DFT results

Y₂O₃ (R3̄c, no. 167) / PBEsol / energy per atom referenced to the Ia3̄ structure: 50.56 meV atom⁻¹